Calculated properties

At the r2SCAN meta-GGA level, O1-CoO$_2$ shows a capacity for Li down to 1.5 V of 1179 mAh/g and a change of volume with Li down to 1.5 V of 91 %.